Computed values

DFT-HSE06 predicts that tetragonal Rb2SrCl4 (No. 122) has a calculated direct band gap of 6.29 eV.